Simulation summary

With HSE06 ΔSCF on r2SCAN+rVV10 geometries, we obtain for a surface Zr atom (bonded to 6 O, and to O of the adsorbate; 0.9 Å below the adsorbate-free surface's top heavy atom; one of 2 alike) beside intact adsorbed CoCp(CO)2 on clean (-111)-oriented monoclinic ZrO2 surface (coverage 0.75 per nm²) (remark: its lab check passed, but had no case like this; less sure, as electrons probably drifted into a level that the hole pulls down; less sure for a transition metal in a compound) a core-level Zr 3d5/2 binding-energy shift (relative to the substrate's own line) of 0.03 eV.